crystal, symmetry, system, theory, remark, surface formation energy [J m-2]
Zn2SnSiSb4, I-4, (110) surface, r²SCAN, -, 0.74
GeSi₄C₅, "I4̄, #82", (101) slab, r²SCAN, may be polar, 3.35
BaPt3Zn2, Cmmm, (131) surface, r2SCAN+rVV10, -, 1.28
K₅InSe₄, "Pbca, #61", (110) slab, r2SCAN+rVV10, -, 0.31
Zn₂GeSiSb₄, "I4̄, #82", (100) slab, r²SCAN, -, 0.61
CaZn₃O₄, "Pmn2₁, #31", (120) slab, r²SCAN, -, 0.84
V₂MoH, "I4̄m2, #119", "(103) slab, same facet, different termination", r²SCAN, -, 2.43
SrLaCeN₃, "P3m1, #156", (101̄1) slab, r²SCAN, -, 0.96
LiY₃MgAs₄, "R3m, #160", (0001) slab, r2SCAN+rVV10, -, 0.96
ZnBe₅Te₆, "P3m1, #156", (112̄1) slab, r²SCAN, -, 0.48
K₂NaTeSe₂Cl, "Amm2, #38", (010) slab, r2SCAN+rVV10, -, 0.30
CsKPdP2, Cmcm, (130) surface, r2SCAN+rVV10, -, 0.41
Al₃BS₆, "P2₁, #4", (001) slab, r²SCAN, -, 0.03
MgBe₄Se₅, "Cmc2₁, #36", (310) slab, r2SCAN+rVV10, -, 0.60
Fe₂NiPd, "P4/mmm, #123", (100) slab, r²SCAN, -, 2.24
CaPb₄Se₅, "P4/nmm, #129", (110) slab, r2SCAN+rVV10, -, 0.38